Simulation summary

Compound; Case; Functional; Remark; Quadrupole coupling eQVzz/h of ¹⁷O [MHz]; Net spin on the atom (in its Voronoi cell) [electrons]
monoclinic HfO2; Ni_Hf defect, charge -1, spin 1/2, about C1 symmetry, nucleus: O with 1 Ni at 1.86 Å and 2 Hf at 2.05 to 2.06 Å, 1.86 Å from the atom with the most spin; r2SCAN on HSE06 geometries; the ground state is unsure; -6.00; -0.029
alpha-quartz SiO2; N_O–Mg_Si center, charge +1, spin 1, about C1 symmetry, nucleus: O with 2 Si at 1.60 to 1.64 Å, 2.82 Å from the atom with the most spin; r2SCAN on HSE06 geometries; -; -5.93; 0.009
sapphire (Al2O3); H_i–H_i center, charge -1, spin 1/2, about C1 symmetry, nucleus: O with 4 Al at 1.86 to 1.95 Å and 1 H at 2.03 Å, 2.03 Å from the atom with the most spin; r2SCAN on HSE06 geometries; this charge is never the stable one; 2.09; 0.052